Computed values

Mg$_{15}$Sb (space group P-6m2), copper atom occupying a magnesium lattice site (CuMg) (site 2 of 5), 1 in 45 by HSE06 (remark: doubtful: it includes the strain energy of another functional's geometry) => ΔE$_{sub}$ 0.15 eV
Al$_{2}$Cu$_{4}$Ni (space group Cm), (010) facet, 8.9 Å film by r²SCAN => work function Φ 4.58 eV
nickel disilicide (space group Fm-3m), (311) facet, 9.8 Å film by HSE06 => computed E$_{gap}$ 0.00 eV
trivanadium tetrasulfide (space group C2/m) by r²SCAN (remark: not the ground state) => separation of the closest pair of atoms 2.294 Å
barium monosilicide (space group Pnma), neutral silicon vacancy defect (VSi), 32-atom cell by HSE06 => D(E) averaged from about 0.4 eV below to about 0.4 eV above E$_{F}$ 0.270 states/eV per atom
La3ZnN (space group R-3c), (11-20) surface, 10.6 Å film by r²SCAN => surface energy γ 0.98 J m⁻²
Ca2Au3Zn6 (space group P-62m) by r2SCAN+SOC (remark: doubtful) => D(E) averaged from about 0.4 eV below to about 0.4 eV above E$_{F}$ 0.364 states/eV per atom
NiSn2 (space group Fm-3m) by LDA (remark: doubtful) => D(E) averaged from about 0.4 eV below to about 0.4 eV above E$_{F}$ 0.382 states/eV per atom
TiV5W6 (space group Immm), (001) surface, 6.5 Å film by r²SCAN => work function Φ 4.95 eV
Zr5AlC2 (space group P-6m2), Zn substituting for Al, 1 in 4 by r²SCAN => ΔE$_{sub}$ 0.67 eV
Ni$_{4}$Hf$_{3}$Si$_{4}$ (space group Immm), neutral nickel vacancy defect (VNi), 33-atom cell by LDA => D(E) averaged from about 0.4 eV below to about 0.4 eV above E$_{F}$ 0.408 states/eV per atom
ε-triiron carbide, neutral interstitial carbon (C$_{i}$), 24-atom cell by HSE06 => D(E) averaged from about 0.4 eV below to about 0.4 eV above E$_{F}$ 0.312 states/eV per atom, spin polarization near the Fermi level -58.20 %, net magnetic moment of the simulation cell (spin only) 43.83 Bohr magnetons, maximum local spin moment 2.712 Bohr magnetons
Cd3S2Te (space group P3m1), (11-20) surface, 10.7 Å film by HISS+SOC => computed lowest direct bandgap 2.119 eV
Pb4SSe3 (space group Cmmm) by GGA-PBEsol => computed ε(lowest unoccupied) − ε(highest occupied) 0.119 eV
Ni$_{2}$CoSb (space group P4/mmm), neutral antimony vacancy defect (VSb), 32-atom cell, from the pure elements by PET-OMat-S (machine-learned potential) => formation enthalpy 2.75 eV
GaAg$_{3}$Au$_{3}$ (space group P6$_{3}$/m) by MS-B86bl (remark: doubtful: it includes the strain energy of another functional's geometry) => E$_{f}$ -0.07 eV/atom